Simulation summary

PBE gives Mn substituting for Ni in NiAl (R-3m) (1 in 16) a density of states within about 0.4 eV of the Fermi energy of 0.528 states/eV per atom, an electron spin polarization in an energy window around E_F of -5.27 %, a total spin moment m_s of the cell of 3.122 μ_B and a largest local spin magnetic moment μ_spin of 2.816 μ_B.
r2SCAN gives In(1 0 0) surface (I4/mmm) (film thickness 6.7 Å) a γ_surf of 0.42 J/m². Experimentally, In (I4/mmm) has a mean surface energy of 0.63 J/m² (generally measured just below the melting point).
PET-OMAD-S (machine-learned potential) gives ordered PbS₀.₅Se₀.₅(1 1 0) surface (P4mm) (film thickness 15.3 Å) a γ_surf of 0.24 J/m².
PBE predicts that Mo₂Ti(0 1 0) surface (Fmmm) (film thickness 9.1 Å) has a γ_surf of 2.38 J/m².